Calculated properties

With transition-state theory on r²SCAN+rVV10, we obtain for the reaction O-H* + Ru(EtCp)2 → O-Ru(EtCp)* + EtCpH (Ru(EtCp)2 = bis(ethylcyclopentadienyl)ruthenium) at a full inhibitor layer of butylphosphonic acid (bound by BuPO3H2 + OH* → PC4H10O3* + H2O; 3.4 per nm²) on amorphous SiO2 with 4.1 OH per nm² (1.45 nm² cell, gas at 10 Pa) (remark: not checked against measurements; from a constrained structure, not a true saddle; one patch of a glass that a learned potential made; the final products' energy is unknown; the slab has a lower form; with estimated vibrations) a log10 of the net rate per site in s⁻¹ at 150 °C, ignoring competing reactions of -87.4, a log10 of the net rate per site in s⁻¹ at 250 °C, ignoring competing reactions of -71.3 and a log10 of the net rate per site in s⁻¹ at 350 °C, ignoring competing reactions of -60.4.
Calculations on the Co_Ru defect in cubic RuAl (Pm3̄m) with PBEsol on r²SCAN geometries (remark: not checked against measurements) yield a dissolution energy of Co with elemental bulk Co and Ru as reference states of 0.09 eV.
Calculations on Ca-substituted polar orthorhombic Hf₀.₅Zr₀.₅O₂ with Ca on 3.12% of cation sites and 1.56% of the O sites vacant to compensate it ((111) layer under equibiaxial strain of -2%, one Zr₁₆Hf₁₅CaO₆₃ special quasi-random cell, domain-wall-free switching with interchange of spacer and polar sublayers) with r²SCAN+rVV10 yield a mean anion shift relative to the cation sublattice of 0.552 angstrom and an average dynamical charge per anion along the switching path of -1.97 e.
With LAK on r²SCAN geometries, we obtain for an O atom (bonded to 2 In and 1 Zn; 3.52 Å from the defect) at an O vacancy (charge +2; the missing O was bonded to 1 In and 3 Zn; nearest metals Zn at 2.2 Å, In at 2.3 Å, Zn at 2.5 Å, Zn at 2.5 Å and Zn at 3.4 Å) in amorphous In-Ga-Zn oxide (In:Ga:Zn = 3:1:2) (remark: such values missed their lab check; a learned potential made the glass) a NQCC C_Q for ¹⁷O of 5.11 MHz.
With rev-vdW-DF2//r²SCAN+rVV10, we obtain for the reaction Si2H6(g) → SiH3* + SiH3* (dissociative adsorption; SiH3 goes to the Si atom and SiH3 to the Ge atom) at the two atoms of one dimer (bare Si and bare Ge) on otherwise H-covered Si0.5Ge0.5(001)-2×1, strained to the lattice of Si (−2.0%) (2.36 nm² cell) (remark: r2SCAN+rVV10 missed its lab check on barriers; one random arrangement of the alloy) an Ea (relative to the adsorbed state) of 0.80 eV, an apparent activation energy (TS relative to the separated reactants) of 0.29 eV, a reverse activation barrier Ea(rev) of 2.33 eV and an overall kinetic barrier (largest cumulative energy climb between any state and a later one) of 0.80 eV.
With ωB97M-V//ωB97X-D3(BJ), we obtain for the gas-phase ligand-exchange reaction BBr₃ + BH₃ → BHBr₂ + BH₂Br a quantum tunnelling correction factor at 100 °C from the Eckart model for the highest transition state of 1, a quantum tunnelling correction factor at 200 °C from the Eckart model for the highest transition state of 1, a quantum tunnelling correction factor at 300 °C from the Eckart model for the highest transition state of 1 and a quantum tunnelling correction factor at 400 °C from the Eckart model for the highest transition state of 1.
Calculations on cubic Mo (Im3̄m) (uniaxial tension along [111] superimposed on a constant hydrostatic tensile stress of 2 GPa, other stress components relaxed, stress and strain relative to the hydrostatic state) with r²SCAN yield a [11̄0] lateral strain at a longitudinal tensile strain of 15% of -4.3 %, a [11̄0] lateral strain at a longitudinal tensile strain of 17.5% of -4.8 % and a [11̄0] lateral strain at a longitudinal tensile strain of 20% of -5.4 %.
With CCSD(T)//ωB97X-D3(BJ), we obtain for the gas-phase dissociative ionization e⁻ + PCl2(OiPr) → PCl(OiPr)⁺ + Cl + 2 e⁻ (remark: not checked against measurements) a thermochemical onset at 0 K of 10.75 eV.